Computed values

At the HSE06+D3(BJ) level, WMo3S8 (P-6m2) shows a bulk elastic modulus of 76 GPa.
According to rev-vdW-DF2, orthorhombic BaPdZn₂In (Imm2) (at 2 GPa) has a computed VBM–CBM gap of 0.00 eV.
According to PBEsol, tetragonal SrLa₂Se₂F₄ (I4/mmm) (on the lattice of SrLa2S2F4) has a computed min. direct gap of 1.175 eV.
According to PBEsol, rhombohedral SrPtAuZn (R3m) has a density of states N(E) averaged over approximately EF ± 0.2 eV of 0.318 states/eV per atom and a mean carrier speed at the Fermi energy of 6.862 10⁵ m/s.
In the lab, unstrained HfSe2 (P-3m1) shows a band gap of 1.1 eV. At the HSE06+D3(BJ) level, 1T-HfSe2 (P-3m1) (+2% uniaxial strain along [0001]) shows a computed VBM–CBM gap of 1.15 eV.
At the PBEsol level, tetragonal ScZrTi₂P₂ (I4mm) shows a computed VBM–CBM gap of 0.00 eV.
Experimentally, Ta2O5 (β, orthorhombic) has a formation enthalpy of -2047.3 kJ/mol. At the HSE06 level, orthorhombic Ta₂O₅ (Pbam) shows a formation energy of -2.86 eV/atom.
At the PBEsol level, trigonal MgHg₃Se₃Te (P3m1) shows a formation energy of -0.42 eV/atom.
At the PBEsol level, Pd3Al (Immm) shows a density of states N(E) averaged over approximately EF ± 0.4 eV of 0.600 states/eV per atom and a highest zone-center phonon frequency of the computed cell of 242.4 cm-1.
At the r2SCAN level, Ca3In6BiSb2 (C2/m) shows a density of states N(E) averaged over approximately EF ± 0.4 eV of 0.401 states/eV per atom and a mixing energy relative to CaIn₂Bi and CaIn₂Sb in the P4/mmm structure of 0.384 meV per atom.
At the r2SCAN level, orthorhombic MgCdZn₂O₄ (Cmmm) shows an atomic volume of 10.5 A^3/atom.
At the r2SCAN level, MgLuNi2P2 (P-3m1) (on the lattice of MgLaNi2P2) shows a density of states N(E) averaged over approximately EF ± 0.2 eV of 0.593 states/eV per atom, an intraband plasma frequency ωp (isotropic average) of 3.950 eV, a free-carrier plasma energy in the ab plane of 4.350 eV, a bare c-axis plasma frequency ωp,c of 2.993 eV, a product of resistivity and electron mean free path, averaged over directions of 14.25 10⁻¹⁶ Ω m² and a basal-plane ρλ of 12.88 10⁻¹⁶ Ω m².